1. Ba₂F₁₈O₃PV₃ [R32], without spin polarization: HSE06 formation energy -3.08 eV atom⁻¹
2. Co₄Fe₃Rh [P4/mbm]: r2SCAN formation energy -0.14 eV atom⁻¹